First-principles data

crystal & space group & experimental value & theory & result \\
\hline
Cr2CF2 & R3m & - & r2SCAN+rVV10 & density 4.82 g cm⁻³; E$_{compound}$ − E$_{competing}$ phases 136 meV atom⁻¹; cohesive energy E$_{c}$ 4.95 eV per atom \\
rhombohedral Rh$_{4}$SbTe$_{7}$ & No. 146 & - & DFT-r2SCAN & density 8.68 g cm⁻³; E$_{compound}$ − E$_{competing}$ phases 31 meV atom⁻¹; cohesive energy E$_{c}$ 3.80 eV per atom; N(E$_{F}$) 0.64 per eV per atom \\
cubic LiIn & No. 227 & density = 5.158 g/cm³ (single crystal, 293 K) & DFT-r2SCAN & density 5.08 g cm⁻³; E$_{compound}$ − E$_{competing}$ phases 12 meV atom⁻¹; cohesive energy E$_{c}$ 2.35 eV per atom; N(E$_{F}$) 0.16 per eV per atom \\
triclinic AuTeBr$_{7}$ & No. 2 & - & r2SCAN+rVV10 & E$_{compound}$ − E$_{competing}$ phases 10 meV atom⁻¹ \\